Computed values

We ran PBEsol on rescaled r²SCAN geometries on a free-standing [10-10] NW (diameter 1.15 nm) of ruthenium (Ru) in #194 (36 atoms per unit cell, T = 300 K, transport along the wire axis) (remark: not checked against measurements; functionals differ widely on its moments) and found that its ballistic Landauer conductance is 7.71 G₀, its ballistic electrical conductance divided by cross-section area is 0.581 ×10¹⁵ S/m², its ballistic conductance per area normalized to the bulk value is 0.410, its ratio of electrical conductivity to that of the bulk for a common constant relaxation time is 0.110 and its majority-spin fraction of the ballistic conductance is 45 %.

When a free-standing [0001] NW (diameter 0.96 nm) of molybdenum phosphide (MoP) in #187 (periodic Mo8P8 cell of 16 atoms, current parallel to the wire, at 300 K) is calculated with RPBE on rescaled r²SCAN geometries (remark: not checked against measurements; functionals differ widely on its moments), the ballistic-limit conductance (chemical potential shift Δμ = -0.2 eV) is 6.23 G₀, the ballistic-limit conductance (chemical potential shift Δμ = -0.1 eV) is 5.99 G₀, the ballistic-limit conductance (chemical potential shift Δμ = +0.1 eV) is 3.86 G₀ and the ballistic-limit conductance (chemical potential shift Δμ = +0.2 eV) is 5.53 G₀.